First-principles data

Compound & Symmetry & Case & Theory & Remark & Result \\
\hline
dissociative (e,2e) reaction of gas-phase SnF$_{2}$ leading to neutral SnF and the F⁺ ion & - & - & CCSD(T)//ωB97X-D3(BJ) & not checked against measurements & thermochemical reaction threshold ΔE(0 K) 22.59 eV \\
NH-for-Se substitution in a free-standing octahedral (1T) PtSe$_{2}$ monolayer & - & - & hybrid DFT (HSE06) & - & favoured charge state q for E$_{F}$ in the middle of the gap 0.00 e; single stable charge state 0.00 e \\
an isolated pair of neutral Te and Re atoms & - & lowest electronic state found, spin-unrestricted & scalar-relativistic MP2 & unlike r2SCAN's & number of unpaired electrons (n$_{α}$ − n$_{β}$) at r = 2 Å 3 \\
amorphous indium gallium oxide with an atomic In:Ga ratio of 2:1 & - & O atom (bonded to 3 Ga; 3.56 Å from the defect) at an O vacancy (charge 0; the missing O was bonded to 3 In and 1 Ga; nearest metals In at 1.7 Å, In at 2.0 Å, Ga at 2.2 Å, In at 2.7 Å and Ga at 3.3 Å) & DFT (r2SCAN) & not checked against measurements; a learned potential made the glass; includes a lasting rearrangement of the glass; with the core hole its sign may differ & initial-state O 1s binding energy relative to the average for oxygen in the defect-free film 0.70 eV; initial-state oxygen 1s core-electron binding energy minus that of the same atom without the defect 0.05 eV \\
a free-standing (110) film of 8 cation layers cut from polar orthorhombic (Pca21) HfO2 & - & polar axis c, with 5 H2O taken up on each face per 36 Å² cell & LDA on r2SCAN+rVV10 geometries & not checked against measurements & E$_{rel}$ w.r.t. monoclinic P21/c bulk and H$_{2}$O(g) at 0 K -409.1 meV per cation; ΔE$_{bulk}$ of the parent phase relative to the m-phase (P21/c) 48.6 meV per cation \\
Al-substituted polar orthorhombic Hf$_{0.5}$Zr$_{0.5}$O$_{2}$ with Al on 6.25% of cation sites and 1.56% of the O sites vacant to compensate it & - & (111) film at -1% biaxial strain, one quasi-random Hf15Zr15Al2O63 cell, single domain, axis 1 the long one and 3 along the polarization as counted from fluorite & DFT (LDA) & not checked against measurements & d$_{33}$,f along the film normal -5.76 pm/V \\
near-interface oxygen vacancy in a-HfO$_{2}$/a-InGaZn$_{4}$O$_{7}$ & - & 5.5 Å into the amorphous InGaZn4O7 from interface 1, at a site bonded to 1 In + 3 Zn & HISS & one site in one model; a metastable level in HSE06; the glass itself may hold the carrier; not converged with the cell's size; the same calculation in HSE06 missed its lab check & E$_{t}$ − E$_{v}$ (+1/0), a-InGaZn$_{4}$O$_{7}$ 2.84 eV \\
amorphous Al$_{2}$O$_{3}$ film surface with an areal OH density of 7.2/nm² & - & reaction PhCOOH → C7H5O2* + H* (by O-H scission; PhCOOH = benzoic acid), 1.11 nm² cell & r2SCAN+rVV10 & one patch of a glass that a learned potential made; other bonds change too; the slab has a lower form & Bader partial charge on the reacting Al atom in the transition-state structure 2.60 e; Bader partial charge on the reacting H atom in the transition-state structure 0.63 e \\
gas-phase reaction [InCl2(NMe2)]2 → 2 InCl2(NMe2) & - & - & r2SCAN-D4//PBE0-D3(BJ) & not checked against measurements & Δ$_{diss}$H(298 K) 245.5 kJ/mol \\
amorphous SiO2 with 2.1 OSiMe3 and 2.1 OH per nm² & - & C atom (in C2H4O2; bonded to 3 H and C) of reacted acetic acid (turned into C3H7O2 (with CH3 from the slab, on Si)), coverage 0.69 per nm² & r2SCAN ΔSCF on r2SCAN+rVV10 geometries & its lab check passed, but had no case like this; one small patch, and a learned potential made the glass; the surface is metastable, as it has a lower form; other products may be lower & C 1s binding energy (referenced to the vacuum level of the adsorbate-free surface, calibrated to one measured line) 289.69 eV \\
calcium-doped ZrO$_{2}$, monoclinic P21/c polymorph, 3.12% cation-site substitution, 1.56% of O sites vacant as compensation & - & clamped to the polar phase's (001) plane at +1% biaxial strain, in its own lowest orientation, one quasi-random Zr31CaO63 cell & r2SCAN+rVV10 & - & density 5.691 g/cc; ω$_{eff}$ of the polar phonons 336 cm^-1 \\
the reaction Ru(acac)3(g) + 8 O3(g) → Ru(s) + 15 CO2(g) + 21/2 H2(g) & - & acac: acetylacetonate & ωB97M(2) with measured sublimation enthalpies & the same calculation in ωB97M-V missed its lab check & Δ$_{r}$H(298 K) -63.86 eV \\
InGaZnO$_{4}$ (amorphous, low density, 5.53 g/cm³) & - & Ga atom (neighbours O at 1.79, 1.85, 1.85 and 1.91 Å; nearest metal Ga at 3.13 Å; 4.39 Å from the defect) at an O vacancy (charge +1; the missing O was bonded to 1 In and 2 Ga; nearest metals Ga at 1.7 Å, In at 1.8 Å, Ga at 2.5 Å, Zn at 3.4 Å and In at 3.4 Å) & HSE06 on r2SCAN geometries & a learned potential made the glass; this form is never the stable one in HSE06 & atomic s spin population ρ$_{s}$ in the PAW sphere 0.003 electrons; spin-up minus spin-down p occupancy of the atom's PAW sphere 0.003 electrons; local d spin magnetization in the PAW sphere 0.002 electrons \\
β-Si$_{3}$N$_{4}$ & - & iron interstitial defect, net spin 3 μB at charge -1 and 2 μB at charge -2, in a metastable form at charge -1 & hybrid DFT (HSE06) & such energies were too low in their lab check & vertical emission energy for recombination of a conduction band electron with the defect in charge state -1 0.17 eV; vertical electron photoionization energy of the defect in charge state -2 2.67 eV; vertical transition energy for radiative hole capture, initial charge state -2 3.10 eV; vertical absorption energy for exciting a valence band electron to the defect at charge -1 5.60 eV \\
gaseous SiH(NEt2) & - & name: (diethylamido)hydridosilicon & binary-encounter-Bethe (BEB) theory on Hartree-Fock orbitals with an ωB97M-V threshold & not checked against measurements & Maxwellian electron-impact ionization rate coefficient at T$_{e}$ = 2 eV 7e-16 m³/s; Maxwellian electron-impact ionization rate coefficient at T$_{e}$ = 3 eV 4.5e-15 m³/s; Maxwellian electron-impact ionization rate coefficient at T$_{e}$ = 5 eV 2.5e-14 m³/s; Maxwellian electron-impact ionization rate coefficient at T$_{e}$ = 10 eV 1.2e-13 m³/s \\
gaseous MoH⁻ & - & quintet, anion of: molybdenum monohydride & ωB97X-D3(BJ) & a ground state's spin is unsure & d(Mo–H) 1.769 angstrom \\
rutile-phase TiO$_{2}$ containing 1 Ba in place of Ti and 2 F in place of O per 16 formula units & - & lowest arrangement found, stress-free, space group P1 & r2SCAN+rVV10 & not checked against measurements; the rutile cell is partly reconstructed; the rutile cell can't hold a distortion that may lower it & O contribution to the valence band maximum 0.97; fraction of Ti character at the bottom of the conduction band 0.96 \\
aqueous conversion of C10H15N2O8⁻ (singlet, protonated at amine N ×2 and carboxyl O) to C10H15N2O8⁻ (singlet, closed by a hydrogen bond from an acidic OH to another of its oxygens, protonated at amine N ×2 and carboxyl O) & - & ligand, in any protonation state: ethylenediaminetetraacetate & r2SCAN-D4/SMD//B3LYP-D4 with no outer waters & not checked against measurements & standard Gibbs energy change at 25 °C -2.6 kJ/mol \\
(0001)-oriented graphite & - & one impact of a neutral 30 eV Ar atom, incident along the normal, on a line that passes 0.08 Å from C at the top and 1.36 Å from C at the top, slab at 0 K, at the moment of the greatest force on the projectile & r2SCAN molecular dynamics & one trajectory, not a mean & instantaneous force on the projectile 26.5 eV/Å; nearest-neighbour projectile–C separation d$_{NN}$ 1.45 angstrom; depth z of the projectile (z = 0 at the topmost host atom, z > 0 below) -1.11 angstrom; kinetic energy (KE) of the impinging particle 9.38 eV \\
dissociation of adsorbed TiHBr$_{3}$ into adsorbed TiBr$_{3}$ and an adsorbed H atom on Al-terminated γ-TiAl(110) & - & - & harmonic transition-state theory on RPBE//rev-vdW-DF2 & may include the slab's own magnetism & log10(k$_{f}$/s⁻¹) at 200 °C 9.1; log10(k$_{f}$/s⁻¹) at 300 °C 9.8; log10(k$_{f}$/s⁻¹) at 400 °C 10.3; log10 of the reverse reaction rate per site in s⁻¹ at unit coverages and 300 °C 8.7 \\
HfIr3 & Pm-3m & r2SCAN structure & LAK & - & average Fermi velocity 6.22 ×10⁵ m/s \\
bare TiN(100) surface & - & reaction [C6H6N]* + Zr(NMe2)4 → NMe2* + [C6H6N]Zr(NMe2)3* (Zr(NMe2)4 = tetrakis(dimethylamido)zirconium) at a full inhibitor layer of aniline (bound by aniline → C6H6N* + ½ H2; 4.5 per nm²), less one molecule per cell,, 1.78 nm² cell, gas at 10 Pa & transition-state theory on r2SCAN+rVV10 & not checked against measurements; a product has no bond to the surface, and might desorb; an unconfirmed saddle; other bonds change too; the product can fall back, so it assumes a further step that takes 1 s; with estimated vibrations & log10(r$_{net}$ / s⁻¹) per site at 150 °C, competing reactions neglected -19.4; log10(r$_{net}$ / s⁻¹) per site at 250 °C, competing reactions neglected -19.7; log10(r$_{net}$ / s⁻¹) per site at 350 °C, competing reactions neglected -19.8 \\
gas-phase reaction W(O)Me4 → W(O)Me3 + Me & - & - & a collision-limit estimate on r2SCAN-D4//PBE0-D3(BJ) & not checked against measurements & upper-limit estimate of log10(k$_{∞}$ / s⁻¹) at T = 200 °C 0.0; upper-limit estimate of log10(k$_{∞}$ / s⁻¹) at T = 300 °C 3.4; upper-limit estimate of log10(k$_{∞}$ / s⁻¹) at T = 400 °C 5.8 \\
the gas-phase reaction CH3CH(CH3)NH2 → CH3CHCH2 + NH3 & - & - & CCSD(T)//PBE0-D3(BJ) & not checked against measurements & ΔH$_{rxn}$ at 298 K 60.0 kJ/mol \\